DFT results

With SOGGA, we obtain for Au5Ni (space group P4/mmm) a density of electronic states g(E) within roughly 0.2 eV on either side of the Fermi level of 0.454 states/eV per atom.

Calculations on Fe3Al (space group Fm-3m) (-1% biaxial strain in the (001) plane) with HSE yield a density of electronic states g(E) within roughly 0.2 eV on either side of the Fermi level of 0.416 states/eV per atom, a spin polarization ratio near the Fermi energy of -44.59 %, a largest atomic spin magnetic moment of 3.115 μB, an E_strain of -5.034 meV atom⁻¹ and a ⟨σ_∥⟩ (tension positive) of 2.491 GPa. When unstrained Fe3Al (Fm-3m) is measured, the ordered moment is 1.46 μB (for Fe, Fe II site, average).

Calculations on W4C3 (space group Cmmm) (on the lattice of V4C3) with vdW-DF2 yield a density of electronic states g(E) within roughly 0.2 eV on either side of the Fermi level of 0.336 states/eV per atom.

Calculations on SrMgPt2Si2 (space group P-3m1) with DFT-LDA yield a density of electronic states g(E) within roughly 0.2 eV on either side of the Fermi level of 0.370 states/eV per atom.

With r²SCAN-L, we obtain for RhAl3 (space group P4/nmm) a density of electronic states g(E) within roughly 0.2 eV on either side of the Fermi level of 0.430 states/eV per atom.

With r²SCAN+SOC, we obtain for CdLaSn (space group P63/mmc) a density of electronic states g(E) within roughly 0.2 eV on either side of the Fermi level of 0.639 states/eV per atom.

Calculations on WNbS4 (space group P-6m2) with rVV10 yield a density of electronic states g(E) within roughly 0.2 eV on either side of the Fermi level of 0.484 states/eV per atom.

With GGA-PBEsol, we obtain for CaLa2Ga3 (space group P4/mmm) (uniaxial [001] strain of -1.2%) a density of electronic states g(E) within roughly 0.2 eV on either side of the Fermi level of 0.810 states/eV per atom, an E_strain of 0.258 meV atom⁻¹ and a uniaxial normal stress (compression negative) of -0.342 GPa.

With GGA-PBEsol, we obtain for PdAl2 (space group Fm-3m) a density of electronic states g(E) within roughly 0.2 eV on either side of the Fermi level of 0.383 states/eV per atom and an average Fermi velocity of 10.65 10⁵ m/s.

Calculations on nickel diphosphide (NiP2) (space group Pnnm) (constrained to the NiAs2 lattice) with revTPSS yield a density of electronic states g(E) within roughly 0.2 eV on either side of the Fermi level of 0.414 states/eV per atom.

Calculations on Hf3RhCu2 (space group P4/mmm) with TM yield a density of electronic states g(E) within roughly 0.2 eV on either side of the Fermi level of 1.079 states/eV per atom.

Calculations on Ru2N (space group P63/mmc) with TM yield a density of electronic states g(E) within roughly 0.2 eV on either side of the Fermi level of 0.945 states/eV per atom.

Calculations on Sr2IrRhIn4 (space group Amm2) with GGA-PBEsol yield a density of electronic states g(E) within roughly 0.2 eV on either side of the Fermi level of 0.498 states/eV per atom, a VRH shear modulus G of 25.77 GPa, an E_VRH of 67.91 GPa, a ν_VRH of 0.318, an aggregate compressional wave velocity V_P of 3.419 km/s and an isotropic aggregate V_S of 1.767 km/s.

Calculations on gallium (Ga) (space group Cmcm) with GGA-PBEsol yield a density of electronic states g(E) within roughly 0.2 eV on either side of the Fermi level of 0.347 states/eV per atom and an average Fermi velocity of 14.14 10⁵ m/s.

With optB88-vdW, we obtain for ScRuGa (space group Imma) a density of electronic states g(E) within roughly 0.2 eV on either side of the Fermi level of 0.694 states/eV per atom.

Calculations on Ca2PdNiZn (space group Imm2) (-1.5% equibiaxial strain in (001)) with GGA-PBEsol yield a density of electronic states g(E) within roughly 0.2 eV on either side of the Fermi level of 0.456 states/eV per atom, an E_strain of 2.908 meV atom⁻¹ and a ⟨σ_∥⟩ (tension positive) of -1.554 GPa.

With mTASK, we obtain for Pd3Ge (space group Pm-3m) a density of electronic states g(E) within roughly 0.2 eV on either side of the Fermi level of 0.264 states/eV per atom and an average Fermi velocity of 2.402 10⁵ m/s.

With optB88-vdW, we obtain for AuAsS (space group Cm) (remark: doubtful) a density of electronic states g(E) within roughly 0.2 eV on either side of the Fermi level of 0.440 states/eV per atom.

Calculations on Mg5InSi (space group P4/mmm) with SCAN+rVV10 (remark: doubtful: the k-mesh, or the interpolation on it, may be too coarse) yield a density of electronic states g(E) within roughly 0.2 eV on either side of the Fermi level of 0.309 states/eV per atom.

Calculations on ZrRuAl (space group P-62m) with GGA-PBEsol yield a density of electronic states g(E) within roughly 0.2 eV on either side of the Fermi level of 0.751 states/eV per atom, a VRH shear modulus G of 56.87 GPa, an E_VRH of 152.9 GPa, an elastic stiffness constant C11 of 239.6 GPa, an elastic stiffness constant C12 of 146.1 GPa and an elastic stiffness constant C13 of 126.8 GPa.

With LDA (VWN), we obtain for B2 RhAl (space group Pm-3m) (-1% uniaxial strain along [110]) a density of electronic states g(E) within roughly 0.2 eV on either side of the Fermi level of 0.310 states/eV per atom and an average Fermi velocity of 5.252 10⁵ m/s.

Calculations on ordered PbGe0.25Sn0.75 (space group Cm) with HSE yield a density of electronic states g(E) within roughly 0.2 eV on either side of the Fermi level of 0.123 states/eV per atom.

With SG4, we obtain for Sr2AgGa (space group P4/mmm) (remark: doubtful) a density of electronic states g(E) within roughly 0.2 eV on either side of the Fermi level of 0.680 states/eV per atom and an average Fermi velocity of 4.197 10⁵ m/s.

With optB88-vdW, we obtain for Mg2Y3Ag (space group P4/mmm) (constrained to the Mg2Sc3Ag lattice) a density of electronic states g(E) within roughly 0.2 eV on either side of the Fermi level of 0.838 states/eV per atom.

With HISS, we obtain for Y2ZnNi3 (space group R-3m) a density of electronic states g(E) within roughly 0.2 eV on either side of the Fermi level of 0.425 states/eV per atom.

With rVV10, we obtain for HfWSe2Te2 (space group P3m1) (constrained to the VWSe2Te2 lattice) a density of electronic states g(E) within roughly 0.2 eV on either side of the Fermi level of 0.438 states/eV per atom.

With TPSS, we obtain for Zr2GaSb3 (space group P-4m2) ([100], [001] shear strain component = +3.6%) a density of electronic states g(E) within roughly 0.2 eV on either side of the Fermi level of 0.378 states/eV per atom.

Calculations on ZrCuSi2 (space group P4/nmm) with HSE yield a density of electronic states g(E) within roughly 0.2 eV on either side of the Fermi level of 0.332 states/eV per atom.

With GGA-PBEsol, we obtain for Nb2Ru (space group P-3m1) (at 2 GPa) a density of electronic states g(E) within roughly 0.2 eV on either side of the Fermi level of 0.487 states/eV per atom.

Calculations on BaLa2Zn2 (space group Cmmm) (on the lattice of BaCa2Zn2) with GGA-PBEsol yield a density of electronic states g(E) within roughly 0.2 eV on either side of the Fermi level of 1.762 states/eV per atom.

With BEEF-vdW, we obtain for In5NAs3Sb (space group R3m) (at 2 GPa) a density of electronic states g(E) within roughly 0.2 eV on either side of the Fermi level of 0.101 states/eV per atom.

Calculations on Nb3MoSi2Ge2 (space group Pmm2) with WC yield a density of electronic states g(E) within roughly 0.2 eV on either side of the Fermi level of 0.501 states/eV per atom.